Simulation summary

compound, system, functional, remark, log10 of the uptake rate on Mo(110) over that on SiO2 (150 °C), log10 of the uptake rate on Mo(110) over that on SiO2 (250 °C), log10 of the uptake rate on Mo(110) over that on SiO2 (350 °C)
bare Mo(110) versus amorphous SiO2 with 4.1 OH per nm², "initial uptake of tricarbonyl(cycloheptatriene)molybdenum after the inhibitor butylphosphonic acid (100 Pa; a layer with a one-molecule gap in each cell wherever it stays), precursor at 10 Pa", transition-state theory on r²SCAN+rVV10 (no better than guessing on published processes), "this method missed its lab check on sticking probabilities; first steps on ideal surfaces, not a film's selectivity; one patch of a glass that a learned potential made; the slab has a lower form; this approach missed its lab check on selectivity; uptake on Mo(110) may be too low; uptake on SiO2 may be too high", -46.2, -38.0, -32.5